{"compound": "biaxially strained (−3.0%) clean Ge(001)-(2×1)", "system": "neutral B atom on Ge's site, 1.20 nm² cell", "method": "r2SCAN+rVV10", "mean length of the B atom's bonds to the host (in the top atomic layer) [Å]": 2.07, "mean length of the B atom's bonds to the host (in the second atomic layer) [Å]": 2.11, "mean length of the B atom's bonds to the host (in the third atomic layer (between the dimer rows)) [Å]": 2.12, "mean length of the B atom's bonds to the host (in the third atomic layer (under a dimer row)) [Å]": 2.09, "mean length of the B atom's bonds to the host (in the fourth atomic layer (between the dimer rows)) [Å]": 2.13, "mean length of the B atom's bonds to the host (in the fourth atomic layer (under a dimer row)) [Å]": 2.09}